DFT results

According to RPBE//rev-vdW-DF2, the reaction Ru(acac)3(g) + 9 HCOOH(g) → Ru(s) + 24 CO(g) + 39/2 H2(g) (acac: acetylacetonate) (remark: this method missed its lab check, putting depositions too far uphill) has a ΔE_rxn (electronic) of 26.05 eV, a Gibbs reaction energy at 200 °C, all gases at 1 bar each of -1.62 eV, a Gibbs reaction energy at 300 °C, all gases at 1 bar each of -6.29 eV and a Gibbs reaction energy at 400 °C, all gases at 1 bar each of -10.97 eV. At the r2SCAN+rVV10//rev-vdW-DF2 level, loss of one H atom from adsorbed CH3C to the surface, forming CH2C* and H*, on Si-terminated TiSi2 (C54) (111) (remark: the same calculation in rev-vdW-DF2 missed its lab check) shows a forward barrier E_a,fwd, referenced to the adsorbed reactant of 0.68 eV. According to HISS, N on O's site in amorphous InGaZnO4 of low density (5.24 g/cm³) (at an O site originally bonded to Ga at 1.83 Å, Zn at 1.98 Å, In at 2.05 Å) (remark: a learned potential made the glass; not checked against measurements, and a related check on crystals missed; one site in one model) has a reaction energy E_r for occupying the vacant O site from ½N2 (charge state going from 0 to -1, electron chemical potential at the CBM, negative if downhill) of 0.31 eV and a reaction energy E_r for occupying the vacant O site from ½N2 (charge state going from +2 to -1, electron chemical potential at the CBM, negative if downhill) of -1.62 eV. According to transition-state theory on CCSD(T)//PBE0-D3(BJ), the gas-phase reaction SiMe4 + HF → SiMe3F + CH4 (remark: not checked against measurements; the barrier from the reactants' complex may be much higher) has a common logarithm of the pseudo-unimolecular rate constant in s⁻¹ at 200 °C with the co-reactant at 100 Pa of -14.1, a common logarithm of the pseudo-unimolecular rate constant in s⁻¹ at 300 °C with the co-reactant at 100 Pa of -11.1 and a common logarithm of the pseudo-unimolecular rate constant in s⁻¹ at 400 °C with the co-reactant at 100 Pa of -9.0. At the r²SCAN level, F on O's site in HfSiO4 (space group I41/amd) (charge +1, Cs symmetry, atom: the defect's F, with 1 Si and 2 Hf as neighbours) shows a largest wavenumber from the one-atom partial Hessian (rest of the lattice frozen) of 593 cm-1, a single-atom vibrational frequency along the axis of intermediate stiffness with all other atoms frozen of 302 cm-1 and a lowest vibrational wavenumber from the single-atom partial Hessian (all other atoms frozen) of 225 cm-1. According to RPBE//r2SCAN+rVV10, the etch step (*Ge)(*GeH)(*Si)SiF + HF(g) + H2O(g) → (*GeH)(*Si)SiF2 + *GeH + H2O(g) (HF breaking the Si-Ge back bond, with H2O as the proton's relay) on Si0.5Ge0.5(100)-(2×1), with one H on each dimer atom (at the Si that starts bonded to F at 1.61, Si at 2.36, Ge at 2.39 and Ge at 2.46 Å, whose 2.39 Å bond breaks, 1.22 nm² cell) (remark: r2SCAN+rVV10 missed its lab check on barriers; a higher saddle may lie on the way; one random arrangement of the alloy; the saddle covers only a later part of the step; the saddle covers only part of the step) has an activation energy of the reverse reaction starting from the adsorbed products of 1.20 eV. At the r2SCAN+rVV10 level, AlN(10-10), with one NH2 on each top Al and one H on each top N, after adsorbing 2.2 HCl per nm² (0.93 nm² cell) shows a number of cleaved back bonds in the supercell of 0.0. According to r2SCAN with HSE06 band edges, an interstitial C atom (C_i) in alpha-quartz SiO2 (space group P3_221, #154) (remark: a lower state may be missing; the host's gap may be too narrow) has a (0/2+) transition level above the valence band of 2.76 eV, a (0/2+) transition level below the conduction band of 5.04 eV, a (-/0) acceptor level above the valence band of 5.47 eV, a (-/0) acceptor level below the conduction band of 2.33 eV, a (2-/-) double acceptor level above the valence band of 6.93 eV and a (2-/-) double acceptor level below the conduction band of 0.86 eV. At the r²SCAN level, the N-C pair (N_i–C_i) in 4H-SiC (4H polytype, charge +1, Cs symmetry, local vibrational mode: the 2nd highest of 5) shows a Δω_harm (¹²C→¹³C at defect C) of -24.5 cm-1 and a ¹²C→¹³C isotope shift of the harmonic frequency for one C atom 1.34 Å from the defect's C of -20.0 cm-1. At the ωB97X-D3(BJ) level, Zn(C2H5)2 + OH → Zn(CH3CH)(C2H5) + H2O (abstraction, gas phase) shows an activation entropy at 298 K and 1 bar relative to the separated reactants on the doublet surface of -131.7 J/(mol K) and a ZPE(TS) − ΣZPE(isolated reactants) for the doublet path of -5.8 kJ mol⁻¹. At the B2GP-PLYP-D3(BJ)//ωB97X-D3(BJ) level, bond scission in a free P(NH2)3 molecule to form P(NH2)2 and NH2 (remark: not checked against measurements) shows a BDE at 0 K of 3.43 eV. According to harmonic transition-state theory on rev-vdW-DF2, the reaction Mo(CH2CHCH2)* + H* → Mo* + CH3CHCH2* on Mo(321) (remark: this method missed its lab check on barriers; the saddle is only one stage's, and another may be higher; DFT didn't follow the whole path) has a log10 k_fwd (s⁻¹ per site, unit coverages) at 200 °C of 0.6, a log10 k_fwd (s⁻¹ per site, unit coverages) at 300 °C of 2.9, a log10 k_fwd (s⁻¹ per site, unit coverages) at 400 °C of 4.5 and a log10 of the reverse rate constant in s⁻¹ at 300 °C, per site at unit coverages of 10.1. According to r²SCAN, P at an interstitial site in the Σ3(111)[1-10] symmetric tilt grain boundary of bcc W (uniaxial tensile strain along the GB normal at 0 K with fixed transverse dimensions, one phosphorus atom per 0.17 nm² of GB, bicrystal of 30 sites, 4.5 Å wide at its narrowest, 14 Å between GBs, strain measured from the undoped bicrystal's length) (remark: not fully relaxed) has a largest void radius at 15% strain (measured to the nearest nucleus) of 2.5 Å and a largest lateral slip between neighbouring atoms (at 15% strain) of 1.4 Å. According to HSE06 on r2SCAN geometries, N-substituted Si (Fd-3m, dopant site fraction 3.12%, dopant density 1.5×10²¹ cm⁻³) (regular array of uncharged dopant atoms, r2SCAN-optimized cell of the undoped host, site point group 3m, spin-orbit effects omitted) (remark: not checked against measurements; another form is close in energy, and other methods may prefer it) has a doping-induced valence band edge shift (aligned at the host cores) of -0.050 eV, a spectral weight P_Km(k) of the valence band edge state of 81 %, a N character at the top of the valence band of 3.2 %, a valence-band-edge spin splitting ΔE_v (minority − majority) of -0.039 eV, a CBM energy of the doped crystal relative to the pristine CBM, after alignment at the host cores of 0.001 eV and an unfolded spectral weight of the conduction band minimum of 57 %. According to r2SCAN+rVV10, the removal of one surface atom as CuCl2(g) on initially bare Cu(100), after adsorbing 11.8 Cl per nm² (1.01 nm² cell) (remark: not checked against measurements; a rebuilt layer, which a real surface needn't reach; an upper bound) has a lowest-energy removal cost among the sites examined, any ligands taken off the surface of 1.91 eV. According to LAK on r2SCAN geometries, an O atom (bonded to 2 In and 1 Ga at 1.86 to 2.15 Å) in amorphous In-Ga-O with In:Ga = 3:1 (defect-free, melt-quenched sample 4) (remark: such values missed their lab check; a learned potential made the glass) has a ¹⁷O NMR quadrupolar coupling parameter C_Q of 4.76 MHz.